DFT results

At the GGA-PBE level, C2 Ge2 Hf1 Si3 [No. 6] shows a DOS within ~0.2 eV of E_F of 0.275 states/eV per atom.
According to GGA-PBEsol, Ag2In3 [C2/m] (at 0.5 GPa) has a DOS within ~0.2 eV of E_F of 0.343 states/eV per atom.
According to DFT-LDA, Fe [No. 225] (-0.8% biaxial strain in the (001) plane) (remark: doubtful) has a DOS within ~0.2 eV of E_F of 1.553 states/eV per atom and a ⟨v_F⟩ of 4.038 10⁵ m/s.
According to SCAN, Mo1 Se3 Ta1 Te1 [No. 156] has a DOS within ~0.2 eV of E_F of 0.545 states/eV per atom.